Calculated properties

Task: estimate the PBEsol result for the (11-20) surface of HgZnSeTe (P3m1) (10.8 Å film).
Answer: surface energy σ 0.22 J/m²

Q: What does PET-MAD-S 1.6 (machine-learned potential) give for a (100)-oriented surface of Nb2VN3 (Pmn2_1, No. 31) (5.8 Å thick layer)?
A: The surface energy σ is 3.19 J/m².

Task: estimate the PBEsol result for the (0001) surface of C40 CrSi2 (P6222) (8.5 Å film) (remark: doubtful: it includes the strain energy of another functional's geometry).
Answer: surface energy σ 2.29 J/m²

Q: What does PET-MAD-S 1.6+D3(BJ) (machine-learned potential) give for a (100)-oriented surface of ordered Cd0.5Zn0.5Te (Pmn2_1, No. 31) (6.8 Å thick layer)?
A: The surface energy σ is 0.40 J/m².

Q: What does WC give for a (110)-oriented surface of MoGeSi (I4mm, No. 107) (9.3 Å thick layer) (remark: doubtful: it includes the strain energy of another functional's geometry)?
A: The surface energy σ is 2.12 J/m².

Task: estimate the r2SCAN result for a (110)-oriented surface of B19 TiAu (4.9 Å thick layer) (remark: doubtful: it includes the strain energy of another functional's geometry).
Answer: surface energy σ 1.52 J/m²

Q: What does PET-OMAD-S (machine-learned potential) give for a (001)-oriented surface of karrooite (MgTi2O5) (10.1 Å thick layer)?
A: The surface energy σ is 1.27 J/m².

Task: estimate the PBE+D3(BJ) result for a (110)-oriented surface of chalcopyrite CuGaSe2 (7.9 Å thick layer) (remark: doubtful: it includes the strain energy of another functional's geometry).
Answer: surface energy σ 0.58 J/m²

Task: estimate the rigid-ion Morse (force field) result for a (11-20)-oriented surface of MnZnO2 (P-6m2, No. 187) (5.3 Å thick layer) (remark: not the ground state).
Answer: surface energy σ 0.99 J/m²

Task: estimate the PBE result for the (100) surface of NbGeSb (P4/nmm) (9.2 Å film) (remark: doubtful: it includes the strain energy of another functional's geometry).
Answer: surface energy σ 1.43 J/m²

Q: What does PBEsol give for a (10-10)-oriented surface of ScAgGe (P-62m, No. 189) (15.7 Å thick layer)?
A: The surface energy σ is 1.63 J/m².

Q: What does PBE give for the (111) surface of AuCu3-type YIn3 (Pm-3m) (5.3 Å film) (remark: doubtful: it includes the strain energy of another functional's geometry)?
A: The surface energy σ is 0.72 J/m².